First-principles data

Compound	Space group	Theory	Result
Li7Ge3OsO12	C2	r²SCAN	largest atomic moment 1.34 μB; magnetisation 0.00 T; lead of parallel spins over the best other order -31.9 meV per magnetic atom
FePd₂O₆	P2	r2SCAN+U	formation energy -0.74 eV per atom